Calculated properties

Task: estimate the DFT-r2SCAN result for NbO₅As (#85) (temp. 300 K).
Answer: lattice thermal conductivity within one 100 nm grain (a) 7.1 W/(m K), lattice thermal conductivity within one 100 nm grain (b) 7.1 W/(m K) and lattice thermal conductivity within one 100 nm grain (c) 4.0 W/(m K)

Q: What does DFT-r2SCAN give for MoCa₂N₃ (#2) (temp. 600 K)?
A: The lattice thermal conductivity is 2.1 W/(m K), the isotopically pure lattice thermal conductivity is 2.1 W/(m K), the lattice thermal conductivity in 100 nm grains is 1.8 W/(m K), the lattice thermal diffusivity is 0.80 mm²/s, the isochoric heat capacity is 2.56 MJ/(m³ K) and the heat capacity weighted anharmonic linewidth percent of frequency is 6.3.

Task: estimate the r2SCAN+rVV10 result for InAsSe₃ (#36).
Answer: nearest neighbours (As–Se) 2.47 Å and nearest neighbours (In–Se) 2.72 Å

Task: estimate the DFT-r2SCAN result for Mn2VS4 (P-1) (at 300 K) (remark: metallic, and in good metals electrons carry most of the heat; the lattice part leaves out scattering by electrons, so may be too high).
Answer: lattice thermal conductivity within one 100 nm grain (a) 4.2 W/(m K), lattice thermal conductivity within one 100 nm grain (b) 4.2 W/(m K) and lattice thermal conductivity within one 100 nm grain (c) 4.4 W/(m K)

Q: What does r2SCAN with spin–orbit coupling give for Sn₃TeS₈ (#166) (remark: The undoped crystal's own electrons and holes change the coefficient by 10 μV/K or more up to 10¹⁹ per cm³ at 600 K and up to 10¹⁹ at 900 K, and the second set's often at heavier doping and lower temperature too. Those values, of which some even have their sign reversed, hang on the gap, and on giving electrons and holes the same relaxation time. r2SCAN usually makes a gap too narrow. HSE06 gives these bands a gap of 0.96 eV)?
A: The undoped Seebeck coefficient (300 K) is -271 μV/K, the undoped Seebeck coefficient (600 K) is -148 μV/K and the undoped Seebeck coefficient (900 K) is -112 μV/K.

Q: What does r2SCAN and r2SCAN+rVV10 give for PbC₂O₄ (#2)?
A: The highest polar longitudinal frequency is 1703 cm-1.

Q: What does DFT-r2SCAN give for LiHoS2 (R-3m)?
A: The mean on site force constant (Li) is 16 N/m, the mean on site force constant (Ho) is 152 N/m and the mean on site force constant (S) is 106 N/m.

Q: What does r2SCAN+rVV10 give for CrAlS₃ (#36)?
A: The isochoric specific heat at 298 K is 0.605 J/(g K).

Q: What does DFT-HSE06 give for Ba₄MgC₄N₈F₂ (#14)?
A: The electronic permittivity is 3.34, the refractive index is 1.83, the birefringence is 0.073, the reflectance below the gap is 0.085 and the electronic polarisability is 29.9 Å³ per formula unit.

Q: What does r2SCAN with spin–orbit coupling give for Sr₃SbN (#194)?
A: The undoped Seebeck coefficient (600 K) is 168 μV/K and the undoped Seebeck coefficient (900 K) is 64 μV/K.

Q: What does r2SCAN+U give for MnCa₄F₁₀ (#166)?
A: The rms displacement along one axis at 298 K (Ca) is 0.079 Å, the rms displacement along one axis at 298 K (Mn) is 0.097 Å and the rms displacement along one axis at 298 K (F) is 0.102 Å.

Q: What does DFT-r2SCAN give for Al₂BaSb₂O₇ (#155) (temp. 600 K)?
A: The lattice thermal conductivity within one 100 nm grain (a) is 1.4 W/(m K), the lattice thermal conductivity within one 100 nm grain (b) is 1.4 W/(m K) and the lattice thermal conductivity within one 100 nm grain (c) is 1.0 W/(m K).

Task: estimate the PBEsol with spin–orbit coupling result for CuYSb₂ (#129).
Answer: plasma energy 4.9 eV, root mean square Fermi speed 0.88 ×10⁶ m/s, coupling weighted logarithmic mean phonon energy 11 meV, coupling weighted root mean square phonon energy 14 meV, lambda times mean square phonon energy 64 meV² and phonon energy below which half of lambda lies 14 meV

Task: estimate the r2SCAN with spin–orbit coupling result for electrons as charge carriers in ZrSe₃ (#63) (remark: The undoped crystal's own electrons and holes change the coefficient by 10 μV/K or more up to 10¹⁸ per cm³ at 600 K and up to 10¹⁹ at 900 K, and the second set's often at heavier doping and lower temperature too. Those values hang on the gap, and on giving electrons and holes the same relaxation time. r2SCAN usually makes a gap too narrow. HSE06 gives these bands a gap of 0.91 eV).
Answer: highest power factor over relaxation time (with a coefficient of at least 100 microvolt per K, 600 K) 53 ×10¹⁰ W/(m K² s)

Task: estimate the r2SCAN+rVV10 result for CdMgSe₂ (#26).
Answer: spontaneous polarisation 50.1 μC/cm², switching barrier upper bound 75.1 meV/atom, polar well depth upper bound 75.1 meV/atom, ideal switching field upper bound 24.6 MV/cm and non-polar reference's energy above the crystal 75.1 meV/atom

Q: What does DFT-r2SCAN give for LaP₅ (#11)?
A: The energy above hull is 0.0 meV/atom, the cohesive energy is 4.17 eV/atom and the density is 3.71 g/cm³.